Simulation summary

PBEsol+DMFT run on VPd3 in Pm-3m, +0.8% biaxial strain in the (111) plane (remark: not the ground state) finished: largest lasting moment of a d shell in the paramagnet = 1.753 μB, largest instantaneous moment of a d shell = 2.457 μB, mass enhancement of the quasiparticles = 2.611
PBEsol+DMFT run on Co2LaSbAs in #42 finished: largest lasting moment of a d shell in the paramagnet = 0.506 μB, largest instantaneous moment of a d shell = 1.431 μB, mass enhancement of the quasiparticles = 1.885
PBEsol+DMFT run on AgScMnCl6 in P312, on the lattice of KScMnCl6 finished: largest lasting moment of a d shell in the paramagnet = 4.881 μB, largest instantaneous moment of a d shell = 4.893 μB
PBEsol+DMFT run on HfTi3P2 in I4mm finished: largest lasting moment of a d shell in the paramagnet = 0.164 μB, largest instantaneous moment of a d shell = 1.634 μB, mass enhancement of the quasiparticles = 1.187
PBEsol+DMFT run on SnCo8 in #139 finished: largest lasting moment of a d shell in the paramagnet = 0.833 μB, largest instantaneous moment of a d shell = 1.608 μB, mass enhancement of the quasiparticles = 2.385
PBEsol+DMFT run on XA-type CoFe2Si, (001)-plane biaxial strain: +1.5%, cell clamped out of plane finished: largest lasting moment of a d shell in the paramagnet = 2.455 μB, largest instantaneous moment of a d shell = 2.686 μB
PBEsol+DMFT run on Rh5Cr in #65 finished: largest lasting moment of a d shell in the paramagnet = 0.981 μB, largest instantaneous moment of a d shell = 2.328 μB, mass enhancement of the quasiparticles = 1.501
PBEsol+DMFT run on HfNi4Au in F-43m finished: largest lasting moment of a d shell in the paramagnet = 0.107 μB, largest instantaneous moment of a d shell = 1.014 μB, mass enhancement of the quasiparticles = 1.550